{"compound": "Ta", "space_group": "Im-3m", "system": "(5 4 -1) surface, unreconstructed, vicinal to (110)", "method": "DFT-PBEsol", "remark": "not checked against measurements", "workfunction [eV]": 4.5}
{"compound": "Cu", "space_group": "Fm-3m", "system": "cleavage through a sheet of Sc on Cu sites in the (111) plane, 4.52 Sc per nm² or 1 per 4 primitive cells of the plane, neutral cell, cut between atomic planes 2.06 Å apart, with Sc on the relaxed surface after cleaving", "method": "DFT-r2SCAN", "workfunction (of the face with Sc) [eV]": 3.1}
{"compound": "NiSi (111) surface", "space_group": "Pnma", "system": "outer planes as cut: Si/Ni/Si2/Ni at depths of 0.0/0.2/0.4/0.6 Å, axes: 5.2 × 3.4 × 5.6 Å", "experiment": "NiSi (Pnma): work function 4.84 eV", "method": "RPBE//rev-vdW-DF2", "remark": "not checked against measurements", "workfunction [eV]": 4.6}
{"compound": "NiAl", "space_group": "Pm-3m", "system": "(5 4 -1) face, non-reconstructed, misoriented from the (110) plane", "method": "RPBE on rescaled PBEsol geometries", "remark": "not checked against measurements", "workfunction [eV]": 4.5}